Simulation summary

We ran r2SCAN on O on N's site next to S on N's site in BN [F-43m] (charge 0) (remark: such values missed their lab check, which had only other elements) and found that its initial-state B 1s binding-energy shift from the perfect crystal (one atom 5.0 Å from the defect's centre) is -0.65 eV.